Simulation summary

Ga6Te3SeS2 (Cm), Sn substituting for Ga (site 4 of 6), 1 in 18
functional: r²SCAN+D3(BJ)
remark: doubtful
substitution energy: 1.43 eV

B4PAsSb2 (Pmm2, orthorhombic), point defect Se_{As}, 1-in-8 replacement
functional: LDA
remark: doubtful: it includes the strain energy of another functional's geometry
substitution energy: 1.12 eV